Computed values

α-cristobalite SiO₂(101) surface with 4.9 single silanol groups/nm², reaction O-H* + SnMe4 → O-SnMe3* + CH4 (first ligand exchange), simulation cell of area 1.63 nm² by r2SCAN+rVV10 => final-state Sn–O bond length (new bond) 2.03 Å
hydroxylated rutile SnO₂(110) with 4.7 terminal and 4.7 bridging OH groups per nm², reaction O-H* + Sn(OMe)4 → O-Sn(OMe)3* + MeOH (first ligand exchange), surface supercell of 1.29 nm² by r2SCAN+rVV10 (remark: other bonds change too; sensitive to the slab's thickness) => bond distance of the new Sn-O bond in the product state 2.01 Å